DFT results

- tetragonal Ag2GeSiSr(101) in I4mm, Sr-terminated, with Ag and Si beneath: r²SCAN electron work function 1.89 eV
- V-phase AlSc2Si2(100), terminated by a half-occupied layer of Al, with Si beneath: r²SCAN outward relaxation of surface Al atoms relative to the slab center -0.14 angstrom